DFT results

When BaPd2As2 (P4/mmm) is calculated with PET-OMat-S (machine-learned potential) (remark: doubtful: it relaxed to a cell whose proportions differ from the given one's by over 8%), the ΔH$_f$ is -0.74 eV per atom.

We ran PBEsol on RuFe3C4 (R3) (-2.25% biaxial strain in the (11-20) plane) (remark: doubtful: it includes the strain energy of another functional's geometry) and found that its strain energy E$_s$ is 19.76 meV per atom.